First-principles data

Calculations on YMg4Pd15 (P4/mmm) with r2SCAN yield a CIELAB lightness of 78, a CIELAB a* (+ red, − green) of 2, a CIELAB b* of -4 and a chroma C* of 4. Calculations on FeCu₅Al₂ (P4/mmm) with r2SCAN yield a shear modulus of 51.6 GPa, a Young modulus of 139 GPa, a Poisson's ratio of 0.34, a ρ_calc of 7.29 g/cm3, a bulk modulus under hydrostatic loading of 147 GPa and a universal anisotropy index A^U of 4.1. Calculations on CuAg8 (C2/m) with r2SCAN yield a mean ε2 over 800–2500 nm (interband only, no Drude term) of 2.1. With r2SCAN+U, we obtain for CuNi₂Ti₃(PO₄)₆ (P1) a main component V_zz of the EFG tensor at Cu of 30.4 ×10²¹ V/m², a Cu quadrupolar asymmetry parameter η_Q of 0.08, a Cu quadrupolar coupling constant C_Q (absolute value) of 162 MHz and a max. NQR freq. (Cu) of 81.0 MHz. Calculations on LaY₂Pt₂AgIn₃ (Amm2) with r2SCAN yield a shear modulus of 39.2 GPa, a Young modulus of 103 GPa, a Poisson's ratio of 0.31, a ρ_calc of 9.34 g/cm3, a bulk modulus under hydrostatic loading of 92.0 GPa and a universal anisotropy index A^U of 0.61. With r2SCAN, we obtain for Y₂Fe₁₇C₂ (C2/m) an electronic density of states at the Fermi level N(E_F) of 0.47 per eV per atom. Calculations on GaTeSe₂ (P1) with r2SCAN+rVV10 yield a C24 of -3.8 GPa, a C25 of -2.0 GPa, a C26 of 2.0 GPa, a C34 of -2.8 GPa, a C35 of -1.4 GPa and a C36 of 5.4 GPa. Calculations on LaPdZn₂Si (Imm2) with r2SCAN yield a Pd quadrupolar coupling constant C_Q (absolute value) of 78.0 MHz, a max. NQR freq. (Pd) of 22.4 MHz, a main component V_zz of the EFG tensor at Si of 2.21 ×10²¹ V/m² and a Si quadrupolar asymmetry parameter η_Q of 0.57. With r2SCAN+U, we obtain for FeTiO3 (Cmcm) a shortest Ti–O bond length of 1.72 Å and a shortest Fe–O bond length of 1.89 Å. With r2SCAN, we obtain for BaSrCu₄V₄O₁₆ (I4̄2d) a VB1–VB2 splitting in the spin channel of the VBM of 0.00 eV. Calculations on TaRhCu (Ama2) with r2SCAN yield a main component V_zz of the EFG tensor at Ta of 4.87 ×10²¹ V/m², a Ta quadrupolar asymmetry parameter η_Q of 0.41, a Ta quadrupolar coupling constant C_Q (absolute value) of 373 MHz, a max. NQR freq. (Ta) of 78.6 MHz, a main component V_zz of the EFG tensor at Rh of -7.04 ×10²¹ V/m² and a Rh quadrupolar asymmetry parameter η_Q of 0.47. Calculations on Y₂Sc₂Sn₂N (I4/mmm) with r2SCAN yield a small-sphere absorption in water over the 400–700 nm range of 18 μm²/μm³ and a small-sphere absorption in water over the 700–1350 nm range of 5.2 μm²/μm³. With r2SCAN+U, we obtain for Co3O2(BO3) (Pbam) an incompressibility of 189 GPa. Calculations on Na₂CaThSe₄ (P2/m) with r2SCAN+rVV10 shifted to the HSE06 gap yield an index of refraction at 589 nm for light polarized 37° from the c-axis of 2.37, a refractive index along the b axis at 589 nm of 2.50 and an index of refraction at 17° to the a-axis for a wavelength of 589 nm of 2.52. With r2SCAN+rVV10, we obtain for Cs₃H₂Br (P3̄m1) a theoretical VBM–CBM gap of 3.00 eV. With r2SCAN+rVV10, we obtain for TlCeS₂ (R3̄m) a VB effective density of states at 300 K of 2.2e+21 per cm³, a VB1–VB2 splitting in the spin channel of the VBM of 1.58 eV and an energy spacing ΔE between the α- and β-spin valence-band tops of 1.09 eV.